Calculated properties

Formula, Space group, Theory, 3p-projected electron count per Al site in the occupied bands, Mean energy of the filled aluminum 3p states measured from the valence band edge [eV], 1s-projected electron count per H site in the occupied bands, Mean energy of the filled hydrogen 1s states measured from the valence band edge [eV], 3p-projected electron count per S site in the occupied bands, Mean energy of the filled sulfur 3p states measured from the valence band edge [eV]
Ca2Al(SO4)2ClF2·4H2O, "I4/m, tetragonal", DFT (r2SCAN), 0.6, -5.15, 0.4, -7.22, 1.2, -5.96